[LDA] rhombohedral ThOHCl (space group R-3m): hole mass (harmonic mean over directions) = 0.909 m_e
[GGA-PBEsol] monoclinic Na2Ta2Se3Te (space group Cm) (remark: doubtful): hole mass (harmonic mean over directions) = 0.762 m_e
[LDA] monoclinic copper hafnium selenide (Cu2HfSe3) (space group P2_1/m) (remark: doubtful): hole mass (harmonic mean over directions) = 0.609 m_e
[GGA-PBEsol] orthorhombic cesium sodium hydride (CsNa2H3) (space group Immm): hole mass (harmonic mean over directions) = 1.006 m_e, shear modulus (Hill average) = 11.61 GPa, Young's modulus (Hill average) = 28.34 GPa, Poisson's ratio (Hill average) = 0.221, longitudinal speed of sound in a polycrystal = 3.506 km/s
[GGA-PBEsol] MgCd2ZnTe2S2 (space group Cmm2): hole mass (harmonic mean over directions) = 0.251 m_e, energy of mixing from MgCd2ZnTe4 and MgCd2ZnS4 in the P-42m structure = 44.59 meV/atom
[MS0] tetragonal KAg2PSe4 (space group I-42m): hole mass (harmonic mean over directions) = 0.536 m_e
[r²SCAN+D3(BJ)-ATM] orthorhombic bismuth indium selenide (Bi3InSe6) (space group Cmc2_1) (remark: doubtful): hole mass (harmonic mean over directions) = 0.517 m_e
[rev-vdW-DF2] MoOBrCl3 (space group P1) (remark: doubtful): hole mass (harmonic mean over directions) = 2.414 m_e
[GGA-PBEsol] orthorhombic YGe2NbO6 (space group Amm2): hole mass (harmonic mean over directions) = 0.953 m_e
[r²SCAN] monoclinic Al5GaSi6P6 (space group Cm): hole mass (harmonic mean over directions) = 0.315 m_e, energy of mixing from AlSiP and GaSiP in the R3m structure = -2.655 meV/atom
[r²SCAN] TlHfS2Cl (space group P21/m) (remark: doubtful): hole mass (harmonic mean over directions) = 1.132 m_e
[GGA-PBEsol] triclinic Sc7Ga5Ge6O30 (space group P1) (remark: doubtful): hole mass (harmonic mean over directions) = 3.291 m_e
[MS-PBEl] trigonal SrBeSbH (space group P3m1): hole mass (harmonic mean over directions) = 0.422 m_e
[rMS-RPBEl] tetragonal Cu2AgInTiSe4 (space group P-42m): hole mass (harmonic mean over directions) = 1.081 m_e
[PBEsol+D3] SnO2 (space group P-3m1) (remark: doubtful): hole mass (harmonic mean over directions) = 2.315 m_e
[r²SCAN+rVV10] orthorhombic zirconium tin sulfide (ZrSnS4) (space group Pmn2_1), free-standing 2D crystal, 1 layer: hole mass (harmonic mean over directions) = 0.357 m_e
[TASK] SrPt4Sb4P2 (space group Cc) (remark: doubtful): hole mass (harmonic mean over directions) = 0.454 m_e
[PBEsol+D3] tetragonal CsIF (space group I4/mmm): hole mass (harmonic mean over directions) = 1.361 m_e, shear modulus (Hill average) = 6.23 GPa, Young's modulus (Hill average) = 16.92 GPa, elastic constant C11 = 26.83 GPa, elastic constant C12 = 10.52 GPa
[LAK] trigonal lanthanum tin iodide (La2SnI2) (space group P-3m1): hole mass (harmonic mean over directions) = 0.697 m_e
[r²SCAN] orthorhombic Mg2PbSe2Te (space group Cmc2_1): hole mass (harmonic mean over directions) = 1.314 m_e, shear modulus (Hill average) = 9.36 GPa, Young's modulus (Hill average) = 25.97 GPa, Poisson's ratio (Hill average) = 0.387, longitudinal speed of sound in a polycrystal = 3.283 km/s, transverse speed of sound in a polycrystal = 1.408 km/s
[mTASK] rhombohedral titanium tin platinum sulfide (TiSnPtS6) (space group R3), free-standing 2D crystal, 1 layer: hole mass (harmonic mean over directions) = 0.565 m_e
[revTPSS] tetragonal AgCd2BSe4 (space group I-4): hole mass (harmonic mean over directions) = 0.204 m_e
[r²SCAN] monoclinic Ir2As2TeSe (space group P2_1): hole mass (harmonic mean over directions) = 0.412 m_e, median energy of the optical transitions = 3.830 eV, energy of mixing from IrAsTe and IrAsSe in the P213 structure = 26.94 meV/atom
[rVV10] monoclinic ZrSn2S4Se2 (space group C2/m), free-standing 2D crystal, 2 layers: hole mass (harmonic mean over directions) = 0.579 m_e
[LDA] trigonal Mn2GeI6 (space group P-31m) (remark: not the ground state; doubtful): hole mass (harmonic mean over directions) = 0.651 m_e
[OFR2] CaLaAgSe3 (space group P21/m): hole mass (harmonic mean over directions) = 0.928 m_e
[rev-vdW-DF2] monoclinic BiSb7S12 (space group Pm): hole mass (harmonic mean over directions) = 2.140 m_e, energy of mixing from Sb2S3 and Bi2S3 in the Pnma structure = 1.584 meV/atom
[r²SCAN] cubic beryllium mercury selenide (Be3HgSe4) (space group P-43m): hole mass (harmonic mean over directions) = 0.381 m_e, energy of mixing from HgSe and BeSe in the F-43m structure = 89.77 meV/atom
[WC] monoclinic HgMg2S2Se (space group Cm): hole mass (harmonic mean over directions) = 0.288 m_e
[LDA] tetragonal Y2Sb4O8BrCl (space group I4/mmm): hole mass (harmonic mean over directions) = 0.625 m_e
[GGA-PBEsol] tetragonal Na2ZnSiSe4 (space group I-4): hole mass (harmonic mean over directions) = 0.498 m_e, elastic constant C11 = 62.68 GPa, elastic constant C12 = 24.78 GPa, elastic constant C13 = 27.08 GPa, elastic constant C33 = 24.54 GPa
[LDA] trigonal lead manganese chloride (PbMn2Cl6) (space group P-31m) (remark: doubtful): hole mass (harmonic mean over directions) = 1.254 m_e